Computed values

With rev-vdW-DF2, we obtain for Co(Me-amd)2 adsorbed on Co/Si-terminated CoSi(100) (Me-amd: N,N'-dimethylacetamidinate) a nearest-neighbour Co_ads–Si_surf distance of 2.21 Å, a shortest Co_ads–Co_surf distance of 2.49 Å, a nearest-neighbour N_ads–Co_surf distance of 1.96 Å, a nearest-neighbour N_ads–Si_surf distance of 1.87 Å, a maximum Co-N bond length within the adsorbate of 2.18 Å and a maximum C-N bond length within the adsorbate of 1.48 Å.
Calculations on atomic Co adsorbed on Si-terminated CoSi2(111) precovered with 2.7 Co per nm² (A = 1.12 nm²) with rev-vdW-DF2 yield a nearest-neighbour Co_ads–Si_surf distance of 2.21 Å and a shortest Co_ads–Co_surf distance of 2.53 Å.